Computed values

When Au3AgSn3 in R-3 is calculated with PET-OMat-S (machine-learned potential), the volume per atom is 24.6 Å^3/atom.
When tin replacing aluminum (Sn$_\text{Al}$) (10-fold site) in La-Al compound LaAl in Cmcm, #63 (1 in every 16 substituted) is calculated with HSE06 hybrid DFT, the electronic DOS in a window of about ±0.4 eV centered on the Fermi energy is 0.527 states/eV per atom.
When lutetium replacing tungsten (Lu$_\text{W}$) (site 2 of 2) in monoclinic WO$_3$ in P2$_1$/c, #14 (1 in every 8 substituted) is calculated with HSE06 hybrid DFT (remark: doubtful: it includes the strain energy of another functional's geometry), the energy of substitution is 3.89 eV.
When a (1 1 0)-oriented surface of Sc-Ir-Al compound Sc$_2$IrAl in P4/mmm, #123 (t$_{film}$ = 4.7 Å) is calculated with r2SCAN meta-GGA, the electronic DOS in a window of about ±0.2 eV centered on the Fermi energy is 0.845 states/eV per atom.
When aluminum replacing germanium (Al$_\text{Ge}$) (site 5 of 8) in ordered GeS$_{0.375}$Se$_{0.5}$Te$_{0.125}$ in Pm, #6 (1 in every 16 substituted) is calculated with r2SCAN+rVV10, the a-axis lattice constant is 9.205 Å, the cell length b is 3.746 Å, the lattice constant c is 10.70 Å, the doped-site bond distance d$_{avg}$, averaged over the 3 nearest neighbours is 2.368 Å and the volumetric strain based on volume per atom is -1.402 %.
We ran DFT (PBEsol) on a (1 0 0)-oriented surface of Li$_2$ZnSiS$_4$ in I$\bar{4}$, #82 (t$_{film}$ = 8.3 Å) and found that its ionisation energy is 6.24 eV.
We ran HISS on a (0 1 0)-oriented surface of zirconium tantalum molybdenum carbide (Zr$_2$Ta$_2$MoC$_5$) in Imm2, #44 (t$_{film}$ = 4.5 Å) and found that its computed E$_g$ is 0.00 eV.
We ran DFT (PBEsol) on the (001) surface of OsAl2 in I4/mmm (16.6 Å film) and found that its surface energy is 2.14 J/m^2.
When Ni substituting for Co in Pt2Co2SiGe in P4mm (25% Ni) is calculated with DFT (PBEsol), the electronic DOS in a window of about ±0.4 eV centered on the Fermi energy is 0.737 states/eV per atom.
We ran DFT (PBEsol) on a (0 1 0)-oriented surface of Ti-Mo compound TiMo$_8$ in C2/m, #12 (t$_{film}$ = 8.8 Å) and found that its surface energy is 3.06 J/m^2.
We ran PET-OMat-S (machine-learned potential) on a neutral vacant nitrogen site (Va$_\text{N}$) (site 1 of 8) in ordered In$_{0.375}$Ga$_{0.125}$Al$_{0.5}$N in Pm, #6 (32-atom cell, chemical potentials of the pure elements) and found that its defect formation enthalpy ΔH$_f$ is 3.41 eV.
When a neutral vacant tungsten site (Va$_\text{W}$) (site 1 of 3) in ordered W$_{0.75}$Mo$_{0.25}$ in I4/mmm, #139 (supercell of 32 atoms) is calculated with r2SCAN+SOC, the electronic DOS in a window of about ±0.4 eV centered on the Fermi energy is 0.504 states/eV per atom.
When a (11$\bar{2}$0)-oriented surface of ordered Cd$_{0.6}$Hg$_{0.4}$S$_{0.4}$Te$_{0.6}$ in R3m, #160 (t$_{film}$ = 8.8 Å) is calculated with vdW-DF2, the electron affinity χ is 4.20 eV.
We ran r2SCAN+D3(BJ)-ATM+SOC on the (001) surface of Sr4Ag in I4/m (8.1 Å film) and found that its work function Φ is 2.65 eV.
When a (1 0 0)-oriented surface of Fe-Pd compound FePd$_3$ in I4/mmm, #139 (t$_{film}$ = 3.8 Å) is calculated with BLYP (remark: doubtful: it includes the strain energy of another functional's geometry), the surface energy is 1.07 J/m^2.
When TiNb$_2$Ni$_3$Cu$_3$Al$_3$ in Imm2, #44 is calculated with HSE06 hybrid DFT, the formation energy from the elements is -0.38 eV atom⁻¹.
We ran r2SCAN+rVV10 on chromium replacing lutetium (Cr$_\text{Lu}$) in fergusonite LuTaO$_4$ in C2/c, #15 (1 in every 4 substituted) and found that its computed widest DOS gap near the Fermi level E$_F$ is 2.611 eV and its computed E$_{gap}$ (HOMO-LUMO) is 2.611 eV.
When neutral antisite palladium on the magnesium sublattice (Pd$_\text{Mg}$) (next to 4 Hf, 2 Mg and 8 Pd) in Mg-Hf-Pd compound Mg$_3$HfPd$_4$ in I4/mmm, #139 (32-atom cell, chemical potentials of the pure elements) is calculated with r2SCAN meta-GGA, the defect formation enthalpy ΔH$_f$ is 0.65 eV.
We ran HSE06 hybrid DFT on a (10$\bar{1}$0)-oriented surface of Ba-Zn compound BaZn in P6$_3$/mmc, #194 (t$_{film}$ = 12.0 Å) and found that its electronic DOS in a window of about ±0.2 eV centered on the Fermi energy is 0.674 states/eV per atom.
When the Zr-V-Ga compound ZrV$_2$Ga$_4$ in I4/mmm, #139 is calculated with HSE06 hybrid DFT (remark: doubtful: it includes the strain energy of another functional's geometry), the formation energy from the elements is -0.49 eV atom⁻¹.
We ran HSE06 hybrid DFT on Mg3RhAl3Si2 in P-62m (remark: doubtful: it includes the strain energy of another functional's geometry) and found that its formation energy from the elements is -0.40 eV atom⁻¹.
We ran MS1 on Br substituting for S (site 1 of 3) in orpiment (As2S3) in P21/c (1 in 24) (remark: doubtful: it includes the strain energy of another functional's geometry) and found that its energy of substitution is 1.10 eV.
We ran BEEF-vdW on neutral antisite ruthenium on the germanium sublattice (Ru$_\text{Ge}$) (8-fold site) in ruthenium platinum nickel germanide (Ru$_3$PtNi$_3$Ge$_4$) in P3m1, #156 (supercell of 33 atoms) and found that its electronic DOS in a window of about ±0.4 eV centered on the Fermi energy is 0.800 states/eV per atom.
We ran DFT-LDA on GeS$_2$ in P4$_2$/nmc, #137 and found that its computed widest DOS gap near the Fermi level E$_F$ is 0.650 eV and its computed E$_{gap}$ (HOMO-LUMO) is 0.650 eV. Measurements on GeS2 (phase not stated) find a band gap of 3.4 eV.